DFT results

## YbAg2Si2 in I4/mmm
DFT-r2SCAN results
V/N: 19 Å3/atom

## Nb3Ir4Zn in P4/mmm, Rh substituting for Ir (next to 4 Ir and 8 Nb), 1 in 16
DFT-r2SCAN results
unit-cell parameter a: 2.884 Å
unit cell dimension c: 14.71 Å
⟨d⟩ from the doped site to its 12 NNs: 2.830 Å
atomic volume change ΔΩ/Ω0: -0.070 %